Task: estimate the DFT (r2SCAN) result for AgTaP2O6(P2O7) [P212121].
Answer: ρ 4.01 g/cm^3, decomposition energy ΔE_d (compound minus competing phases) -5 meV per atom and cohesive energy 5.52 eV atom⁻¹

Q: What does r²SCAN+rVV10 give for hexagonal Mo3Se4 [P63/m]?
A: The modulus of rigidity is 46 GPa and the E-modulus is 115 GPa.

Q: What does DFT (r2SCAN) give for a (100)-oriented orthorhombic Pt5SrSi2 surface [Immm]?
A: The γ_surf is 1.4 J/m^2.

Task: estimate the DFT (r2SCAN) result for cubic Ga3IrEu [Pm-3m].
Answer: V/N 18 Å³/atom